First-principles data

## VW2B4 [Immm], (015) surface
r²SCAN results
surface energy σ: 2.4 J m⁻²

## InAl2P3 [Cmc21]
HSE results
calculated Eg (direct): 2.74 eV
bandgap calculated with spin–orbit coupling (SOC): 2.51 eV
D_calc: 3.29 g/cm3
energy relative to the most stable decomposition products: 4 meV atom⁻¹

## Gd2InSbO7 [Imma]
r²SCAN results
lowest optical phonon frequency at Γ: 39 1/cm

## Y2Mo3Si4 [P21/c]
r²SCAN results
bulk modulus K: 164 GPa